At the GW (G0W0 from PBE) level, InBiS2 (P3m1) (at 1.5 GPa) shows a calculated smallest direct gap of 1.949 eV.
According to SevenNet-0 (machine-learned potential), rhombohedral Mg<sub>2</sub>GeSiO<sub>6</sub> (R3) (biaxial ε<sub>∥</sub> = +1%, (0001) plane) has a volume of 10 Å³ per atom.